## CaAl$_2$HfO$_6$ (#44)
DFT (PBE) results
electron effective mass m*: 1.16 m0

## Ba2SrTi3O9 (Cmmm), at 20 GPa
r2SCAN meta-GGA results
first-shell Sr bond distance (max.): 2.726 Å
volume change: -8.585 %